Computed values

Calculations on a substitutional Si impurity at the Hf site neighboring a substitutional Zr impurity at the Hf site in ferroelectric orthorhombic HfO2 (charge -1, spin 1/2, about C1 symmetry, nucleus: O with 3 Hf at 2.08 to 2.14 Å, 2.61 Å from the atom with the most spin) with hybrid DFT (HSE06) (remark: the electron may be partly the host's own) yield a p-projected spin magnetization within the atom's PAW sphere of 0.023 electrons. Calculations on the reaction Mg(CH3COO)2* → Mg vacancy + Mg(CH3COO)2(g) at a top Mg atom (originally bonded to 5 F) on (110) MgF2 (1.58 nm² cell) with HSE06-D3(BJ)//r2SCAN+rVV10 (remark: not checked against measurements; a state may be metastable) yield a desorption energy of the volatile etch product of 5.36 eV.